{"compound": "Zr2Si", "space_group": "I4/mcm", "method": "r2SCAN + defect scattering theory", "remark": "not checked against measurements; this defect holds the excess only below a site fraction of about 7e-05 at 400 °C", "off-stoichiometry residual resistivity coefficient per at.% Zr excess, for Zr-rich material with V_Si vacancies at low defect concentration [μΩ cm]": 23.1}
{"compound": "ZrSi2", "space_group": "Cmcm", "method": "r2SCAN + defect scattering theory", "remark": "not checked against measurements; may not be converged with the cell's size", "Δρ_0 per at.% excess Zr, Si(4c)-vacancy-compensated, dilute limit, site with NN Si at 2.39 Å [μΩ cm]": 103}
{"compound": "Al3Zr", "space_group": "Pm-3m", "method": "r2SCAN + defect scattering theory", "remark": "not checked against measurements; this defect holds the excess only above a site fraction of about 4e-04 at 400 °C", "Δρ_0 per at.% excess Zr, Zr_Al antisite-compensated, dilute limit [μΩ cm]": 18.4}